{"formula": "wurtzite ZnO(101̄0) fluorinated to 11.9 F/nm²", "case": "surface Zn atom (bonded to O and 2 F, and to Cl of the adsorbate; 0.2 Å below the adsorbate-free surface's top heavy atom) beside intact adsorbed SiMe3Cl, surface coverage 0.75 nm⁻²", "xc": "HSE06 ΔSCF on r2SCAN+rVV10 geometries", "remark": "its lab check passed, but had no case like this; the surface is metastable, as it has a lower form; at best metastable, as a reacted form is lower; a bond of the surface opens", "XPS chemical shift of Zn 2p3/2 from the substrate component [eV]": 0.81}